First-principles data

Compound & Symmetry & Case & Theory & Volume [Å³ per atom] \\
\hline
zirconium selenide ZrSe$_{2}$ & Fm$\bar{3}$m, No. 225 & - & MACE-MPA-0 (machine-learned potential) & 23.8 \\
Ge$_{2}$ZrNbO$_{6}$ & Pmm2, No. 25 & - & DFT-PBEsol & 13.4 \\
ordered Sn$_{0.5}$Si$_{0.5}$C & P$\bar{6}$m2, No. 187 & - & rev-vdW-DF2 & 17.0 \\
L12 AuAg3 & Pm-3m & - & MACE-MPA-0 (machine-learned potential) & 18.0 \\
TlGeI$_{3}$ & Cmcm, No. 63 & - & DFT (LDA) & 33.3 \\
potassium bismuth titanium oxide KBiTi$_{2}$O$_{6}$ & Fm$\bar{3}$m, No. 225 & - & DFT-r2SCAN & 11.8 \\
Hf2TiN3 & Immm & -0.8% biaxial strain in the (001) plane & PET-OMat-S (machine-learned potential) & 11.0 \\
scandium aluminum nitride Sc$_{2}$AlN$_{3}$ & C2/m, No. 12 & - & DFT-r2SCAN & 10.5 \\
indium gallium aluminum nitride In$_{2}$GaAlN$_{4}$ & P3m1, No. 156 & - & GFN1-xTB (tight binding) & 15.0 \\
Ta$_{3}$Al$_{2}$C$_{3}$Si$_{2}$ & R3m, No. 160 & +0.75% biaxial strain in the (10-10) plane & DFT-PBEsol & 12.9 \\
Sr-In compound SrIn$_{2}$ & P6$_{3}$/mmc, No. 194 & +1% uniaxial strain along [1-100] & PET-OMAD-S (machine-learned potential) & 28.8 \\
V8CN & P4/mmm & at 6 GPa & DFT (LDA) & 11.5 \\
Ga2AlN3 & P63mc & - & PET-OMAD-S (machine-learned potential) & 11.1 \\
strontium aluminum tin oxide SrAl$_{2}$SnO$_{6}$ & I$\bar{4}$2m, No. 121 & - & DFT-PBEsol & 10.3 \\
potassium lanthanum ruthenium oxide KLaRu$_{2}$O$_{6}$ & Amm2, No. 38 & - & MACE-MPA-0 (machine-learned potential) & 12.7 \\
magnesium cadmium indium oxide MgCdIn$_{4}$O$_{8}$ & F$\bar{4}$3m, No. 216 & - & DFT-PBEsol & 13.4 \\